PET-OMAD-S+D3(BJ) (machine-learned potential) run on rock-salt silver chloride (Fm-3m), P21/m starting geometry finished: energy relative to the rocksalt structure = -0.26 meV/atom
GGA-PBEsol run on Rb3CuO2 (P21/c), +2.25% shear deformation between [100] and [010] (remark: doubtful) finished: hole mass (harmonic mean over directions) = 9.335 m_e
GGA-PBEsol run on Al2GeSiO7 (Cm), (001)-plane biaxial strain: -2.25%, cell clamped out of plane finished: mean distance to the nearest neighbour = 1.694 Å, shortest distance from Si to its first shell of neighbours = 1.584 Å, longest distance from Si to its first shell of neighbours = 1.678 Å
GFN1-xTB (tight binding) run on B2PN, sheet, +3% biaxial strain in its plane finished: lowest optical phonon at the zone centre (negative if imaginary) = -94.74 cm⁻¹